DFT results

BEEF-vdW on rev-vdW-DF2 geometries run on β-Si3N4(0001) (6.0 OH/nm², 6.0 NH/nm²), ordered monolayer of the aminosilane C15H33NSi (O-H* + R-SiMe2(NMe2) → O-SiMe2R* + HNMe2, R = undec-10-enyl), 2 molecules per nm², 1 per cell (remark: not checked against measurements; the uncoated surface has a lower, rebuilt form) finished: SAM formation energy per molecule vs the unfunctionalized surface and gas-phase precursor (negative if exothermic) = -1.50 eV
optB88-vdW on rev-vdW-DF2 geometries run on clean Cu(100), ordered monolayer of the carboxylic acid C13H10O2 (R-COOH → RCOO* + ½ H2, R = biphenyl-4-yl), 3.94 molecules per nm², 2 per cell (remark: not checked against measurements) finished: SAM formation energy per molecule vs the unfunctionalized surface and gas-phase precursor (negative if exothermic) = -1.94 eV
BEEF-vdW on rev-vdW-DF2 geometries run on bare rutile SnO2(110), ordered monolayer of the phosphonic acid C7H9O3P (R-PO(OH)2 → RPO3H* + H*, R = benzyl, H* on a surface anion), 4.66 molecules per nm², 2 per cell (remark: not checked against measurements; sensitive to the slab's thickness; not every molecule is bonded to the surface; a proton has passed between the heads, so the equation gives their average form) finished: SAM formation energy per molecule vs the unfunctionalized surface and gas-phase precursor (negative if exothermic) = -2.22 eV
rev-vdW-DF2 run on bare GaN(10-10), ordered monolayer of the carboxylic acid C8H8O2 (R-COOH → RCOO* + H*, R = benzyl, H* on a surface anion), 2.43 molecules per nm², 2 per cell (remark: not checked against measurements) finished: SAM formation energy per molecule vs the unfunctionalized surface and gas-phase precursor (negative if exothermic) = -3.88 eV, area-normalized reaction energy with respect to the uncoated substrate and the vapor (negative values favorable) = -9.4 eV/nm²
BEEF-vdW on rev-vdW-DF2 geometries run on bare rutile TiO2(110), ordered monolayer of the sulfonic acid C6H6O3S (R-SO3H → RSO3* + H*, R = phenyl, H* on a surface anion), 3.49 molecules per nm², 2 per cell (remark: not checked against measurements; sensitive to the slab's thickness) finished: SAM formation energy per molecule vs the unfunctionalized surface and gas-phase precursor (negative if exothermic) = -1.61 eV
optB88-vdW on rev-vdW-DF2 geometries run on uncoated hexagonal La2O3 (0001), ordered monolayer of the sulfonic acid C18H38O3S (R-SO3H → RSO3* + H*, R = octadecyl, H* on a surface anion), 4.99 molecules per nm², 2 per cell (remark: not checked against measurements; includes a rearrangement of the surface) finished: SAM formation energy per molecule vs the unfunctionalized surface and gas-phase precursor (negative if exothermic) = -3.81 eV
BEEF-vdW on rev-vdW-DF2 geometries run on bare Nb(110), ordered monolayer of the amine C12H27N (R-NH2 → RNH2*, R = dodecyl), 5.21 molecules per nm², 2 per cell (remark: not checked against measurements) finished: SAM formation energy per molecule vs the unfunctionalized surface and gas-phase precursor (negative if exothermic) = -1.35 eV, substrate workfunction (WF) before SAM deposition = 4.68 eV
optB88-vdW on rev-vdW-DF2 geometries run on clean Ru(0001), ordered monolayer of the sulfonic acid C10H5F17O3S (R-SO3H → RSO3* + ½ H2, R = 1H,1H,2H,2H-perfluorodecyl), 3.17 molecules per nm², 2 per cell (remark: not checked against measurements) finished: SAM formation energy per molecule vs the unfunctionalized surface and gas-phase precursor (negative if exothermic) = -2.99 eV
rev-vdW-DF2 run on clean Ni(111), ordered monolayer of the carboxylic acid C11H5F17O2 (R-COOH → RCOO* + ½ H2, R = 1H,1H,2H,2H-perfluorodecyl), 2.75 molecules per nm², 1 per cell (remark: not checked against measurements) finished: SAM formation energy per molecule vs the unfunctionalized surface and gas-phase precursor (negative if exothermic) = -1.40 eV, area-normalized reaction energy with respect to the uncoated substrate and the vapor (negative values favorable) = -3.8 eV/nm², substrate workfunction (WF) before SAM deposition = 5.36 eV
rev-vdW-DF2 run on unmodified AlN (10-10) surface, ordered monolayer of the amine C4H11N (R-NH2 → RNH2*, R = butyl), 2.59 molecules per nm², 2 per cell (remark: not checked against measurements; protons moved, so the layer isn't quite the equation's product) finished: SAM formation energy per molecule vs the unfunctionalized surface and gas-phase precursor (negative if exothermic) = -2.91 eV, area-normalized reaction energy with respect to the uncoated substrate and the vapor (negative values favorable) = -7.5 eV/nm²
BEEF-vdW on rev-vdW-DF2 geometries run on bare β-Mo2N(001), ordered monolayer of the phosphonic acid C6H7O3P (R-PO(OH)2 → RPO3H* + ½ H2, R = phenyl), 3.69 molecules per nm², 2 per cell (remark: not checked against measurements; r2SCAN+rVV10's magnetism here may be an artefact; the uncoated surface has a lower, rebuilt form; protons moved, so the layer isn't quite the equation's product) finished: SAM formation energy per molecule vs the unfunctionalized surface and gas-phase precursor (negative if exothermic) = -3.04 eV
BEEF-vdW on rev-vdW-DF2 geometries run on uncoated W2N(001) in the tetragonal β-Mo2N structure type, ordered monolayer of the phosphonic acid C8H19O3P (R-PO(OH)2 → RPO3H* + ½ H2, R = octyl), 3.64 molecules per nm², 2 per cell (remark: not checked against measurements; the uncoated surface has a lower, rebuilt form) finished: SAM formation energy per molecule vs the unfunctionalized surface and gas-phase precursor (negative if exothermic) = -3.52 eV
BEEF-vdW on rev-vdW-DF2 geometries run on bare Ir(111), ordered monolayer of the thiol C2H6S (R-SH → RS* + ½ H2, R = ethyl), 4.49 molecules per nm², 2 per cell (remark: not checked against measurements; a thicker slab probably binds a little more strongly) finished: SAM formation energy per molecule vs the unfunctionalized surface and gas-phase precursor (negative if exothermic) = -1.36 eV
rev-vdW-DF2 run on clean Rh(111), ordered monolayer of the alkyne C14H26 (R-C≡CH → RCC* + ½ H2, R = dodecyl), 4.6 molecules per nm², 2 per cell (remark: not checked against measurements) finished: SAM formation energy per molecule vs the unfunctionalized surface and gas-phase precursor (negative if exothermic) = -2.96 eV, area-normalized reaction energy with respect to the uncoated substrate and the vapor (negative values favorable) = -13.6 eV/nm², substrate workfunction (WF) before SAM deposition = 5.46 eV
rev-vdW-DF2 run on clean Ta(110), ordered monolayer of the phosphonic acid C2H7O3P (R-PO(OH)2 → RPO3H* + ½ H2, R = ethyl), 3.72 molecules per nm², 2 per cell (remark: not checked against measurements) finished: SAM formation energy per molecule vs the unfunctionalized surface and gas-phase precursor (negative if exothermic) = -3.12 eV, area-normalized reaction energy with respect to the uncoated substrate and the vapor (negative values favorable) = -11.6 eV/nm², substrate workfunction (WF) before SAM deposition = 5.00 eV
optB88-vdW on rev-vdW-DF2 geometries run on unmodified TiN (100) surface, ordered monolayer of the phosphonic acid C11H26NO3P (R-PO(OH)2 → RPO3H* + ½ H2, R = 11-aminoundecyl), 3.2 molecules per nm², 2 per cell (remark: not checked against measurements) finished: SAM formation energy per molecule vs the unfunctionalized surface and gas-phase precursor (negative if exothermic) = -4.49 eV